DFT results

[r2SCAN+rVV10] amorphous HfO2 with 6.7 OH per nm², reaction C6H4N3* + H* → benzotriazole at a full inhibitor layer of benzotriazole (bound by benzotriazole + OH* → C6H4N3* + H2O; 4.2 per nm²), 1.19 nm² cell (remark: this method missed its lab check on layers' densities and losses; one patch of a glass that a learned potential made): Ea = 0.40 eV, ΔEr (products adsorbed on the surface) = 0.14 eV, reaction energy after desorption of the gaseous product = 1.17 eV, desorption energy of the gaseous by-product = 1.03 eV
[r2SCAN+rVV10] bare Ru(10-10), reaction Hf(NMe2)4 → Hf(NMe2)3* + NMe2* (Hf(NMe2)4 = tetrakis(dimethylamido)hafnium) at a full inhibitor layer of aniline (bound by aniline → C6H6N* + ½ H2; 3.3 per nm²), 0.92 nm² cell (remark: not checked against measurements; crowded by its periodic images; r2SCAN+rVV10's magnetism here may be an artefact; the inhibitors move aside, over an unknown barrier): activation energy Ea referenced to the adsorbed state = 2.80 eV
[optB88-vdW//r2SCAN+rVV10] clean (001) surface of C54-type TiSi2, reaction C4H9S* + H2 → BuSH + H* at a full inhibitor layer of butanethiol (bound by BuSH → C4H9S* + H*; 5.1 per nm²), slab cell with a surface area of 1.57 nm² (remark: r2SCAN+rVV10 missed its lab check on layers' densities and losses; a higher saddle may lie on the way; the slab has a lower form): activation energy Ea referenced to the adsorbed state = 0.84 eV, TS energy relative to separated reactants = 0.78 eV
[optB88-vdW//r2SCAN+rVV10] clean (100) surface of TiC, reaction MoOCl4 → MoCl4* + O*, slab cell with a surface area of 1.21 nm² (remark: r2SCAN+rVV10 missed its lab check on barriers): activation energy Ea referenced to the adsorbed state = 1.70 eV, TS energy relative to separated reactants = -1.97 eV
[r2SCAN+rVV10] clean Cu(111) surface, reaction HfCp2Me2 → Hf(C5H5)2Me* + Me* (HfCp2Me2 = bis(cyclopentadienyl)dimethylhafnium), slab cell with a surface area of 0.88 nm² (remark: this method missed its lab check on barriers; an approximate top, which may be no true saddle; an unconfirmed saddle): activation energy Ea referenced to the adsorbed state = 0.57 eV, TS energy relative to separated reactants = -0.36 eV
[rev-vdW-DF2//r2SCAN+rVV10] OH/H-terminated Si(100)-(2×1) (one of each per dimer, all OH on the same side of the dimer row), reaction Si-H* + MoCl5 → Si-Cl* + MoHCl4, slab cell with a surface area of 1.18 nm² (remark: r2SCAN+rVV10 missed its lab check on barriers; a lower path may exist; a lower, reacted state exists; includes a surface proton's move): activation energy Ea referenced to the adsorbed state = 1.29 eV
[r2SCAN+rVV10] H/Si0.5Ge0.5(100)-(2×1) (two H per dimer, one on each atom), reaction Si-H* + SiH3Cl → Si-Cl* + SiH4, slab cell with a surface area of 1.22 nm² (remark: this method missed its lab check on barriers; one random arrangement of the alloy): activation energy Ea referenced to the adsorbed state = 1.68 eV, TS energy relative to separated reactants = 1.41 eV
[rev-vdW-DF2//r2SCAN+rVV10] amorphous WO3 (OH coverage 4.1 nm⁻²) as native tungsten oxide, functionalized via O-H* + MoCl5 → O-MoCl4* + HCl, reaction MoCl4* + H2 → MoHCl3* + HCl, slab cell with a surface area of 1.46 nm² (remark: not checked against measurements; one patch of a glass that a learned potential made; the precursor's own reaction is doubtful): activation energy Ea referenced to the adsorbed state = 1.01 eV, TS energy relative to separated reactants = 0.98 eV, ΔEr for forming the adsorbed products from the non-interacting reactants = 0.82 eV, reaction energy between isolated reactants and isolated products = 0.91 eV, desorption energy of the gaseous by-product = 0.08 eV
[RPBE//r2SCAN+rVV10] clean (100) surface of TiN, reaction SiMe2(nOct)(NMe2) → C12H28NSi* + H* (by C-H scission, on the surface's metal atoms; SiMe2(nOct)(NMe2) = (dimethylamino)dimethyl(octyl)silane), slab cell with a surface area of 1.78 nm² (remark: r2SCAN+rVV10 missed its lab check on barriers; crowded by its periodic images): activation energy Ea referenced to the adsorbed state = 2.01 eV, TS energy relative to separated reactants = 3.11 eV
[rev-vdW-DF2//r2SCAN+rVV10] amorphous MoO3 surface bearing 4.1 OH groups per square nanometer, a model of the native oxide on Mo metal, reaction O-H* + Hf(MeCp)2Me2 → O-Hf(MeCp)2Me* + CH4 (Hf(MeCp)2Me2 = dimethylbis(methylcyclopentadienyl)hafnium), slab cell with a surface area of 1.46 nm² (remark: r2SCAN+rVV10 missed its lab check on barriers; from a constrained structure, not a true saddle; one patch of a glass that a learned potential made): activation energy Ea referenced to the adsorbed state = 0.35 eV, TS energy relative to separated reactants = -0.45 eV
[ωB97M-V//r2SCAN+rVV10] 4H-SiC(0001) with 1 ML of H (one atop each surface Si), reaction Si-H* + Hf(OtBu)4 → Si-Hf(OtBu)3* + tBuOH (Hf(OtBu)4 = tetrakis(tert-butoxo)hafnium), slab cell with a surface area of 1.56 nm² (remark: r2SCAN+rVV10 missed its lab check on barriers; from a constrained structure, not a true saddle; on the hexagonally stacked one of this polytype's two terraces): activation energy Ea referenced to the adsorbed state = 2.18 eV, TS energy relative to separated reactants = 1.30 eV
[r2SCAN+rVV10] amorphous Al2O3 at 7.2 OH·nm⁻² bearing the O-Co(CO)2* species left when CoCp(CO)2 reacts with O-H* and gives off C5H6, reaction Co(CO)2* + H2 → CoH(CO)2* + H* (with that H on an atom that held the fragment), slab cell with a surface area of 1.11 nm² (remark: not checked against measurements; one patch of a glass that a learned potential made; the slab has a lower form): activation energy Ea referenced to the adsorbed state = 0.88 eV, TS energy relative to separated reactants = 0.77 eV, ΔEr for forming the adsorbed products from the non-interacting reactants = 0.30 eV
[optB88-vdW//r2SCAN+rVV10] bare NiSi(010) surface, indexed in Pnma with b as the shortest axis, reaction [C4H9S]* + Hf(NMe2)4 → NMe2* + [C4H9S]Hf(NMe2)3 (Hf(NMe2)4 = tetrakis(dimethylamido)hafnium) at a full inhibitor layer of butanethiol (bound by BuSH → C4H9S* + H*; 4.4 per nm²), slab cell with a surface area of 1.13 nm² (remark: not checked against measurements; crowded by its periodic images; from a constrained structure, not a true saddle; the slab has a lower form): activation energy Ea referenced to the adsorbed state = 4.35 eV
[rev-vdW-DF2//r2SCAN+rVV10] clean W(110) surface, reaction [C6H5O3P]H* + MoCl5 → [C6H5O3P]MoCl4* + HCl at a full inhibitor layer of phenylphosphonic acid (bound by PhPO3H2 → PC6H6O3* + ½ H2; 2.0 per nm²), slab cell with a surface area of 1.48 nm² (remark: not checked against measurements; the adsorbed precursor is ionized, so this holds only at about one per cell): activation energy Ea referenced to the adsorbed state = 0.64 eV
[rev-vdW-DF2//r2SCAN+rVV10] hydroxyl-covered hexagonal La2O3(0001) (OH coverage 10.0 nm⁻²), reaction Ru(tmm)(CO)3 → RuC7H6O3* (in which the surface's O-H bond parts; Ru(tmm)(CO)3 = tricarbonyl(trimethylenemethane)ruthenium), slab cell with a surface area of 1.20 nm² (remark: r2SCAN+rVV10 missed its lab check on barriers; includes a rearrangement of the surface; the slab has a lower form; the surface has many forms, and lower ones may exist): activation energy Ea referenced to the adsorbed state = 0.57 eV
[r2SCAN+rVV10] amorphous Si3N4 with 4.3 NH2 and 4.3 NH per nm², reaction C11H19O2* + H2O → Hthd + OH* at a full inhibitor layer of 2,2,6,6-tetramethyl-3,5-heptanedione (enol) (bound by Hthd + NH2* → C11H19O2* + NH3; 1.7 per nm²), 1.16 nm² cell (remark: this method missed its lab check on layers' densities and losses; crowded by its periodic images; its edge-sharing tetrahedra may be unusually reactive; one patch of a glass that a learned potential made; the slab has a lower form): activation energy Ea referenced to the adsorbed state = 0.93 eV
[optB88-vdW//r2SCAN+rVV10] clean Mo(110) surface, reaction MoO2Cl2 → MoO2Cl2* (between the inhibitors) at a full inhibitor layer of CF3C2H4SH (bound by CF3C2H4SH → C3H4SF3* + ½ H2; 5.9 per nm²), slab cell with a surface area of 1.54 nm² (remark: not checked against measurements; its electronic state is in doubt; the inhibitors move aside, over an unknown barrier; the top may be a constrained point on the way into the layer): activation energy Ea referenced to the adsorbed state = 3.32 eV
[HSE06-D3(BJ)//r2SCAN+rVV10] (0001) surface of wurtzite CoO bearing 5.7 bridging OH groups per square nanometre, representing cobalt native oxide, reaction MoO2Br2 → MoO2Br* + Br* (with one of the surface's O pulled off it and onto the Mo in the product's settled form), slab cell with a surface area of 1.40 nm² (remark: r2SCAN+rVV10 missed its lab check on barriers; a lower path may exist; an unconfirmed saddle; includes a rearrangement of the surface): activation energy Ea referenced to the adsorbed state = 1.14 eV
[rev-vdW-DF2//r2SCAN+rVV10] GaN(0001), with OH on three in four of the top Ga atoms and H2O on the rest, reaction Mo(CO)6 → Mo(CO)5* + CO, 1.05 nm² cell (remark: r2SCAN+rVV10 missed its lab check on barriers; the polar slab has an unscreened field; the slab has a lower form): activation energy Ea referenced to the adsorbed state = 1.44 eV, TS energy relative to separated reactants = 1.11 eV
[r2SCAN+rVV10] bare cubic TaN(100), distorted, reaction [C5H4N]* + HfCl4 → Cl* + [C5H4N]HfCl3* at a full inhibitor layer of pyridine (bound by pyridine → C5H4N* + ½ H2; 5.2 per nm²), 1.54 nm² cell (remark: not checked against measurements; from a constrained structure, not a true saddle; its electronic state is in doubt; the ideal slab's distortion is peculiar to this cell; the reference layer relaxed to a lower form): activation energy Ea referenced to the adsorbed state = 3.89 eV
[r2SCAN+rVV10] Cu2O(100) with 5.6 bridging OH per nm² (a model of copper's native oxide), carrying the product of O-H* + Ru(acac)2(CO)2 → O-Ru(acac)(CO)2* + Hacac, reaction Ru(acac)(CO)2* + H2 → RuH(CO)2* + Hacac, slab cell with a surface area of 1.43 nm² (remark: not checked against measurements; a lower path may exist; the precursor's own reaction is doubtful; the reference surface relaxed to a lower form; the surface rearranged as it relaxed): activation energy Ea referenced to the adsorbed state = 1.33 eV, TS energy relative to separated reactants = 0.89 eV
[HSE06-D3(BJ)//r2SCAN+rVV10] amorphous TiO2 with 4.1 OH per nm², carrying the product of O-H* + Ru(acac)3 → O-Ru(acac)2* + Hacac, reaction Ru(acac)2* + H2 → RuH(acac)* + Hacac, slab cell with a surface area of 1.46 nm² (remark: not checked against measurements; one patch of a glass that a learned potential made; the precursor's own reaction is doubtful; the saddle covers only part of the step): activation energy Ea referenced to the adsorbed state = 1.44 eV, TS energy relative to separated reactants = 1.30 eV
[r2SCAN+rVV10] amorphous RuO2 film on Ru(0001) bearing 3.8 OH/nm² (model of the native oxide on Ru), reaction MoCl5 → MoCl4* + Cl* at a full inhibitor layer of 3-hexyne (bound by hexyne → C6H10*; 0.6 per nm²), slab cell with a surface area of 1.57 nm² (remark: not checked against measurements; from a constrained structure, not a true saddle; its electronic state is in doubt; one patch of a glass that a learned potential made): activation energy Ea referenced to the adsorbed state = 0.25 eV
[HSE06-D3(BJ)//r2SCAN+rVV10] α-cristobalite SiO2(101) with 4.9 Q³ silanols per nm², reaction O-H* + RuCp2 → O-Ru(C5H5)* + CpH (RuCp2 = bis(cyclopentadienyl)ruthenium), slab cell with a surface area of 1.63 nm² (remark: r2SCAN+rVV10 missed its lab check on barriers): activation energy Ea referenced to the adsorbed state = 2.08 eV, TS energy relative to separated reactants = 1.19 eV
[r2SCAN+rVV10] amorphous InGaZnO4 with 6.9 OH per nm², reaction O-H* + Hf(NEtMe)4 → O-Hf(NEtMe)3* + HNEtMe (Hf(NEtMe)4 = tetrakis(ethylmethylamido)hafnium), 2.33 nm² cell (remark: this method missed its lab check on barriers; includes a rearrangement of the surface; one patch of a glass that a learned potential made; other bonds change too; the adsorbed molecule has a nearly broken bond; the slab has a lower form): activation energy Ea referenced to the adsorbed state = 0.09 eV